ScVN2 (space group R-3m), on the lattice of ScTiN2
functional: PBEsol
basal-plane resistivity scaling figure of merit (ρ$_{0λ}$): 9.956 10⁻¹⁶ Ω m²
ρ$_{0λ}$ along c: 18.06 10⁻¹⁶ Ω m²

tetragonal TiSnTe (space group P4/nmm)
functional: PBEsol
basal-plane resistivity scaling figure of merit (ρ$_{0λ}$): 30.96 10⁻¹⁶ Ω m²
Poisson's ratio (Voigt–Reuss–Hill average): 0.238
aggregate compressional wave velocity V$_{P}$: 4.699 km s⁻¹
transverse elastic wave velocity in the polycrystal: 2.756 km s⁻¹
elastic Debye temperature θ$_{D}$: 326.1 K

trigonal NbRuMo$_{4}$ (space group P3m1)
functional: PBEsol
basal-plane resistivity scaling figure of merit (ρ$_{0λ}$): 10.54 10⁻¹⁶ Ω m²
ρ$_{0λ}$ along c: 9.393 10⁻¹⁶ Ω m²
Poisson's ratio (Voigt–Reuss–Hill average): 0.319
aggregate compressional wave velocity V$_{P}$: 6.312 km s⁻¹
transverse elastic wave velocity in the polycrystal: 3.256 km s⁻¹
elastic Debye temperature θ$_{D}$: 436.7 K

tetragonal LaYRu$_{2}$Si$_{2}$ (space group P4mm)
functional: PBEsol
basal-plane resistivity scaling figure of merit (ρ$_{0λ}$): 20.95 10⁻¹⁶ Ω m²
ρ$_{0λ}$ along c: 14.10 10⁻¹⁶ Ω m²
Poisson's ratio (Voigt–Reuss–Hill average): 0.267
aggregate compressional wave velocity V$_{P}$: 4.848 km s⁻¹
transverse elastic wave velocity in the polycrystal: 2.732 km s⁻¹
elastic Debye temperature θ$_{D}$: 334.4 K

rhombohedral HfTiGe$_{2}$ (space group R-3m)
functional: r2SCAN
basal-plane resistivity scaling figure of merit (ρ$_{0λ}$): 36.80 10⁻¹⁶ Ω m²
ρ$_{0λ}$ along c: 28.66 10⁻¹⁶ Ω m²

hexagonal Mo$_{2}$SnC (space group P-6m2), using the Mo$_{2}$GaC cell parameters
functional: PBEsol
basal-plane resistivity scaling figure of merit (ρ$_{0λ}$): 6.420 10⁻¹⁶ Ω m²
ρ$_{0λ}$ along c: 9.294 10⁻¹⁶ Ω m²

hexagonal Ta$_{2}$RuN (space group P-6m2)
functional: r2SCAN
basal-plane resistivity scaling figure of merit (ρ$_{0λ}$): 6.968 10⁻¹⁶ Ω m²
ρ$_{0λ}$ along c: 27.74 10⁻¹⁶ Ω m²

tetragonal PtPd$_{3}$ (space group I4/mmm)
functional: PBEsol
basal-plane resistivity scaling figure of merit (ρ$_{0λ}$): 4.243 10⁻¹⁶ Ω m²
ρ$_{0λ}$ along c: 4.599 10⁻¹⁶ Ω m²
energy relative to the Pm-3m phase: 5.72 meV/atom

tetragonal BaPdRhGe$_{2}$ (space group I-4m2)
functional: PBEsol
basal-plane resistivity scaling figure of merit (ρ$_{0λ}$): 14.79 10⁻¹⁶ Ω m²
ρ$_{0λ}$ along c: 17.58 10⁻¹⁶ Ω m²
Poisson's ratio (Voigt–Reuss–Hill average): 0.332
aggregate compressional wave velocity V$_{P}$: 3.419 km s⁻¹
transverse elastic wave velocity in the polycrystal: 1.715 km s⁻¹
elastic Debye temperature θ$_{D}$: 207.7 K

tetragonal SrMgAgSn$_{2}$ (space group I-4m2)
functional: PBEsol
basal-plane resistivity scaling figure of merit (ρ$_{0λ}$): 22.50 10⁻¹⁶ Ω m²
ρ$_{0λ}$ along c: 33.22 10⁻¹⁶ Ω m²
Poisson's ratio (Voigt–Reuss–Hill average): 0.286
aggregate compressional wave velocity V$_{P}$: 3.760 km s⁻¹
transverse elastic wave velocity in the polycrystal: 2.059 km s⁻¹
elastic Debye temperature θ$_{D}$: 231.5 K

SnGePAs (space group R3m), on the lattice of ZnGePAs
functional: r2SCAN
basal-plane resistivity scaling figure of merit (ρ$_{0λ}$): 9.191 10⁻¹⁶ Ω m²
ρ$_{0λ}$ along c: 9.479 10⁻¹⁶ Ω m²

SrScIn (space group P4/nmm)
functional: PBEsol
basal-plane resistivity scaling figure of merit (ρ$_{0λ}$): 49.02 10⁻¹⁶ Ω m²
ρ$_{0λ}$ along c: 66.82 10⁻¹⁶ Ω m²
Poisson's ratio (Voigt–Reuss–Hill average): 0.289
aggregate compressional wave velocity V$_{P}$: 3.688 km s⁻¹
transverse elastic wave velocity in the polycrystal: 2.007 km s⁻¹
elastic Debye temperature θ$_{D}$: 212.1 K

tetragonal NbCu$_{2}$ (space group I4/mmm)
functional: r2SCAN
basal-plane resistivity scaling figure of merit (ρ$_{0λ}$): 5.246 10⁻¹⁶ Ω m²
ρ$_{0λ}$ along c: 8.058 10⁻¹⁶ Ω m²

tetragonal LaV$_{2}$Si$_{2}$C (space group P4/mmm)
functional: PBEsol
basal-plane resistivity scaling figure of merit (ρ$_{0λ}$): 14.23 10⁻¹⁶ Ω m²
ρ$_{0λ}$ along c: 34.61 10⁻¹⁶ Ω m²
Poisson's ratio (Voigt–Reuss–Hill average): 0.210
aggregate compressional wave velocity V$_{P}$: 7.435 km s⁻¹
transverse elastic wave velocity in the polycrystal: 4.504 km s⁻¹
elastic Debye temperature θ$_{D}$: 600.3 K

tetragonal titanium trialuminide (space group P4/mmm)
functional: r2SCAN
basal-plane resistivity scaling figure of merit (ρ$_{0λ}$): 9.924 10⁻¹⁶ Ω m²
ρ$_{0λ}$ along c: 8.991 10⁻¹⁶ Ω m²

tetragonal NiLi$_{3}$ (space group P4/mmm), using the NiAu$_{3}$ cell parameters
functional: PBEsol
basal-plane resistivity scaling figure of merit (ρ$_{0λ}$): 9.611 10⁻¹⁶ Ω m²
ρ$_{0λ}$ along c: 14.10 10⁻¹⁶ Ω m²

Hf2WRu (space group P4/mmm)
functional: r2SCAN
basal-plane resistivity scaling figure of merit (ρ$_{0λ}$): 6.912 10⁻¹⁶ Ω m²
ρ$_{0λ}$ along c: 9.528 10⁻¹⁶ Ω m²

RuB (space group P-6m2)
functional: PBEsol
basal-plane resistivity scaling figure of merit (ρ$_{0λ}$): 8.096 10⁻¹⁶ Ω m²
ρ$_{0λ}$ along c: 24.86 10⁻¹⁶ Ω m²

rhombohedral IrPt (space group R-3m), using the IrRh cell parameters
functional: LDA
basal-plane resistivity scaling figure of merit (ρ$_{0λ}$): 4.149 10⁻¹⁶ Ω m²
ρ$_{0λ}$ along c: 3.686 10⁻¹⁶ Ω m²

tetragonal MoNbAl$_{2}$ (space group P4/mmm)
functional: PBEsol
basal-plane resistivity scaling figure of merit (ρ$_{0λ}$): 7.271 10⁻¹⁶ Ω m²
ρ$_{0λ}$ along c: 8.520 10⁻¹⁶ Ω m²

CaPdAuZn (space group R3m)
functional: r2SCAN
basal-plane resistivity scaling figure of merit (ρ$_{0λ}$): 10.98 10⁻¹⁶ Ω m²

tetragonal Pd$_{2}$Ge (space group I4/mmm)
functional: PBEsol
basal-plane resistivity scaling figure of merit (ρ$_{0λ}$): 16.10 10⁻¹⁶ Ω m²
ρ$_{0λ}$ along c: 6.849 10⁻¹⁶ Ω m²
energy relative to the P-62m phase: 112.8 meV/atom

tetragonal Ta$_{2}$AuMg (space group P4/mmm)
functional: r2SCAN
basal-plane resistivity scaling figure of merit (ρ$_{0λ}$): 7.451 10⁻¹⁶ Ω m²
ρ$_{0λ}$ along c: 19.07 10⁻¹⁶ Ω m²

tetragonal SrRuNiSi$_{2}$ (space group I-4m2)
functional: PBEsol
basal-plane resistivity scaling figure of merit (ρ$_{0λ}$): 18.63 10⁻¹⁶ Ω m²
ρ$_{0λ}$ along c: 15.18 10⁻¹⁶ Ω m²
Poisson's ratio (Voigt–Reuss–Hill average): 0.208
aggregate compressional wave velocity V$_{P}$: 5.665 km s⁻¹
transverse elastic wave velocity in the polycrystal: 3.441 km s⁻¹
elastic Debye temperature θ$_{D}$: 441.6 K